Calculations on a free-standing (110) film of 8 cation layers cut from polar orthorhombic (Pca21) ZrO2 (polar axis c, at -3% biaxial strain, bare) with HSE06 on r2SCAN+rVV10 geometries (remark: this method missed its lab check; it may have no barrier to the lower form; only metastable; the k-mesh can miss a band edge) yield an ionisation energy from the bulk band edge (face with the higher vacuum level) of 7.69 eV and an E_vac − E_VBM(bulk) on the side with the lower vacuum level of 6.78 eV.

With r2SCAN+rVV10, we obtain for a free-standing (100) film of 6 cation layers cut from polar orthorhombic (Pca21) Hf0.5Zr0.5O2 (polar axis c, Hf and Zr in alternate planes, at +1.5% biaxial strain, bare) (remark: the same calculation in HSE06 missed its lab check; it may have no barrier to the lower form; only metastable; the k-mesh can miss a band edge) an ionization energy from the bulk VBM at the positive polar surface of 7.70 eV and an ionization energy from the bulk VBM at the negative polar surface of 7.87 eV.

Calculations on a slab model of the monoclinic HfO2 (-111) surface (P21/c, free-standing, 3 cation layers) (with 4 × (O replaced by 2 F) on each face per 44 Å² cell) with r2SCAN+rVV10 (remark: not checked against measurements; the k-mesh can miss a band edge) yield an E_vac − E_VBM averaged over both surfaces of 10.08 eV, a χ (mean of both faces) of 4.89 eV and a theoretical VBM–CBM gap (counting any surface states) of 5.18 eV.